Simulation summary

Crystal & Space group & Case & Theory & Remark & Result \\
\hline
bare Mo(110) & - & band of the antisymmetric W-F stretch of F bonded to Mo and W (the lower in wavenumber of 2 such; one mode per cell) at the reacting site before the step WF4* → WF3* + F* (earlier: WF6 dissociates at its bond to F, then the fragment gives F to the face), 1.1 nm² cell & rev-vdW-DF2 & - & average length of the bonds undergoing the stretching vibration 1.995 Å \\
Ru in place of Si at the Σ = 5 (310) symmetric tilt grain boundary (tilt axis [001]) in fluorite NiSi2 & - & one solute atom per 0.92 nm² & RPBE & not checked against measurements; may depend strongly on the coverage; the fracture surfaces are metastable; the cut leaves faces that lie above the crystal's plain ones & Rice-Wang strengthening energy per solute atom (positive = strengthening, negative = embrittling), solute in its most stable site on either fracture surface 0.46 eV \\
Si dangling-bond defect of the Si_2O≡Si type near the interface of Al2O3 on Si(001) & - & 0.6 Å into the Si from interface 2, the lower (001) face of Si against Al2O3, total charge 0, reaction: Si-H + H2O → Si-OH + H2 & RPBE + transition-state theory with a kT/h prefactor & one path at one site in one model; not checked against measurements & log10(kf/s⁻¹) with zero-point energy correction at 125 °C -0.1; log10(kf/s⁻¹) with zero-point energy correction at 400 °C 5.5; log10 kr (s⁻¹, ZPE-corrected, T = 125 °C) -4.6; log10 kr (s⁻¹, ZPE-corrected, T = 400 °C) 2.8 \\
TiN & Fm-3m & Os diffusing by the vacancy mechanism, on N's site, paired with a vacancy of N & PBEsol on r2SCAN geometries & the same calculation in r2SCAN missed its lab check & activation energy for diffusion with a frozen-in vacancy concentration 2.34 eV \\
ZnO (space group P6_3mc) doped with 5.9×10²⁰ cm⁻³ of La replacing 1.39% of the Zn atoms & - & periodic array of neutral dopants, at the undoped r2SCAN lattice, no spin-orbit coupling & TASK on r2SCAN geometries & the same calculation in HSE06 missed its lab check & EF − EV 2.853 eV; increase in the optical absorption threshold energy 0.880 eV; electron optical mass 0.401 m0; plasma energy Ep without background dielectric screening 1.42 eV \\
Ti & P63/mmc & Sc_Ti center & DFT (r2SCAN) & not checked against measurements & E_sol(Sc) vs. bulk Sc 0.25 eV \\
chlorinated α-Al2O3(0001) (terminal Cl density 5.1 nm⁻², bridging OH density 5.1 nm⁻²) & - & reaction O-H* + WF6 → O-WF5* + HF (first ligand exchange), 1.37 nm² cell & RPBE//r2SCAN+rVV10 & not checked against measurements; includes a rearrangement of the surface & adsorption energy E_ads of the reactant (negative = exothermic) 0.85 eV \\
Al3InP4 & P-43m & Pd_Al center, an ordered alloy & DD-RSH-CAM & - & nearest-neighbour Pd–P distance, charge state -2 2.39 Å; off-center displacement of Pd (charge state -2) 0.01 Å \\
wurtzite AlN & P63mc & Sb_N center, charge +2, spin 1, about Cs symmetry, nucleus: Sb with 4 Al at 2.44 to 2.56 Å, part of the defect and with the most spin & DD-PBE0 on HSE06 geometries & - & e²qQ/h for ¹²¹Sb 821 MHz; atomic spin population (Voronoi partitioning) 0.874 electrons \\
monoclinic HfO2 (-111) surface after fluorination (18.3 × 10¹⁴ F atoms/cm²) & - & C atom (bonded to 3 H and N; 5.7 Å above the adsorbate-free surface's top heavy atom; one of 5 alike) of intact adsorbed HfCp(NMe2)3, coverage 0.76 per nm² & HSE06 ΔSCF on r2SCAN+rVV10 geometries & not checked against measurements; the surface is metastable, as it has a lower form; a bond of the surface opens & C 1s CLS (reference: C bonded to 3 H and 1 N in CpHf(NMe2)3 gas) 1.61 eV \\
Ir & Fm-3m & Os diffusing by the vacancy mechanism, on Ir's site, paired with a vacancy of Ir & PBEsol on r2SCAN geometries & - & transition-state osmium magnetic moment 0 μB \\
amorphous indium-zinc oxide (5:1 In:Zn) & - & O atom (bonded to 4 In; 3.07 Å from the defect) at an O vacancy (charge 0; the missing O was bonded to 4 In; nearest metals In at 1.9 Å, In at 2.3 Å, In at 2.5 Å, In at 2.7 Å and Zn at 3.1 Å) & DFT (r2SCAN) & such values missed their lab check; a learned potential made the glass; it may ionize in a larger cell & ¹⁷O quadrupole coupling constant (C_Q) 2.79 MHz; EFG asymmetry parameter η 0.75 \\
reactant complex of the gas-phase abstraction Ir(EtCp)(CO)2 + Cl → Ir(cyclo[C(CHCH3)CHCHCHCH])(CO)2 + HCl & - & doublet & PBE0-D3(BJ)//ωB97X-D3(BJ) & not checked against measurements & enthalpy relative to the separated reactants at 298 K -138.0 kJ mol⁻¹ \\
hydrogen-terminated AlN(000-1) surface & - & neutral In atom on Al's site, H on three top atoms in four, 1.00 nm² cell & HSE06-D3(BJ)//r2SCAN+rVV10 & r2SCAN+rVV10 missed its lab check & segregation energy, 6th atomic layer → 2nd atomic layer (negative = favourable) -0.21 eV; segregation energy to the 4th atomic layer from the 6th (negative = energetically favored) -0.13 eV \\
unsupported (100) nanosheet comprising 6 cationic layers of orthorhombic Pca21-Hf0.5Zr0.5O2 & - & polar axis c, Hf and Zr in alternate planes, 1×2 cell, bare, doped with 2 Sc for Hf and 1 O vacancy per 51 Å² cell, dopants in the outermost cation layer at the face with the lower vacuum level before doping & LDA on r2SCAN+rVV10 geometries & not checked against measurements & Sc dopant solution energy vs. bixbyite Sc2O3 taken in and monoclinic HfO2 expelled -0.202 eV per Sc; doping-induced shift in the vacuum-level offset (high-E_vac side minus low-E_vac side, as assigned before doping) 0.41 eV \\
titanium substituting for aluminum at the coincidence interface of Al3Sc(111) with two graphene layers & - & one solute atom per 0.87 nm², matched at 3:16 surface cells, rotated by 30°, graphene strained by 1.8% and 1.8% & RPBE+D4 & not checked against measurements; an idealized interface, with no sites tried inside the graphene & solute segregation energy to the energetically preferred site from a substitutional site in bulk Al3Sc (negative if bound) -0.01 eV \\
InGaZnO4 & P2/m & Rh on Ga's site, Ga and Zn ordered in rows, charge -1, spin 1/2, about Cs symmetry, nucleus: Rh with 5 O at 2.07 to 2.25 Å, part of the defect and with the most spin & PBEsol on HSE06 geometries & transition-metal guests' couplings missed their lab check; the orbital term is left out, and may be large & isotropic hyperfine constant a_iso of rhodium-103 -15.6 MHz; anisotropic ¹⁰³Rh hyperfine constant b (A∥ = a + 2b) -20.8 MHz \\
non-crystalline In–Ga–Zn oxide with [In]:[Ga]:[Zn] = 2:1:2 & - & H atom (neighbours In at 1.77 Å (which has 4 O), Zn at 1.97 Å (4 O), In at 2.36 Å (4 O); nearest O at 2.45 and 2.62 Å) at an O vacancy with one H 2.2 Å away (charge -1; as H on metal; the missing O was bonded to 3 In and 1 Ga; the metals nearest to the vacant site are Ga at 1.6 Å, In at 2.2 Å, In at 2.5 Å, In at 2.5 Å and Ga at 3.4 Å) & LAK on r2SCAN geometries & such values missed their lab check, which had only other elements; a learned potential made the glass; it may ionize in a larger cell; metals trap two of the electrons, and in HSE06 such forms are almost never as stable as charge +1 & quadrupolar coupling C_Q(²H) 0.055 MHz; EFG asymmetry parameter η 0.38 \\
ZrHfO4 & Pc & F_O-Y_Hf pair, polar orthorhombic phase, Hf and Zr in alternate (001) planes, charge +1, spin 1/2, on the O site with 2 Hf and 1 Zr at a mean 2.11 Å, about C1 symmetry, nucleus: O with 2 Zr at 2.12 to 2.17 Å, 1 O at 2.35 Å and 1 Y at 2.35 Å, with the most spin & hybrid DFT (HSE06) & a lower, rearranged state exists & spin-up minus spin-down p occupation in the atom's PAW sphere 0.526 electrons \\
InAlP2 (P-4m2) with Sn on 12.5% of the Al sites (1.4×10²¹ cm⁻³) & - & ordered alloy, periodic array of neutral dopants, at the undoped r2SCAN lattice, no spin-orbit coupling & LAK on r2SCAN geometries & not checked against measurements & total moment μ_tot per dopant 0.99 μB; local magnetic moment of Sn 0.17 μB; magnetic moment on the atoms neighboring Sn 0.33 μB \\
InSb (space group F-43m) doped with 9.0×10²⁰ cm⁻³ O occupying 6.25% of the Sb sublattice & - & periodic array of neutral dopants, at the undoped r2SCAN+rVV10 lattice, no spin-orbit coupling & HSE06 on r2SCAN geometries & not checked against measurements & calculated forbidden energy gap of the dopant-free host 0.320 eV \\
amorphous indium-zinc oxide (1:2 In:Zn) & - & O atom (bonded to 3 In and 1 Zn; to 2 In and 2 Zn without the defect; 2.63 Å from the defect) at interstitial H (charge -1; as H on metal; nearest metals Zn at 1.9 Å, In at 1.9 Å, Zn at 1.9 Å, Zn at 3.2 Å and Zn at 3.2 Å) & DFT (r2SCAN) & not checked against measurements; a learned potential made the glass; usually not the lowest form at this charge; includes a lasting rearrangement of the glass; without the cell's charged background, about 0.2 eV higher per unit of positive charge; with the core hole its sign may differ & initial-state ΔBE(O 1s) vs. the O mean in the defect-free film -0.30 eV; initial-state O 1s core-level binding energy shift relative to the same atom in the defect-free structure -0.34 eV \\
elementary step Al(CH3)* → Al* + CH3* on the (111) surface of platinum & - & - & optB88-vdW//rev-vdW-DF2 & this method puts whole depositions too far uphill & ΔE of reaction with adsorbates at infinite separation 0.58 eV \\
amorphous indium-zinc oxide (2:1 In:Zn) & - & O atom (bonded to 3 In and 1 Zn; 3.09 Å from the defect) at an O vacancy (charge +2; the missing O was bonded to 3 In; nearest metals In at 1.9 Å, In at 2.2 Å, In at 2.5 Å, In at 3.0 Å and In at 3.2 Å) & LAK on r2SCAN geometries & such values missed their lab check; a learned potential made the glass; the sign means little, as η is near 1 & ¹⁷O quadrupole coupling constant (C_Q) 2.96 MHz \\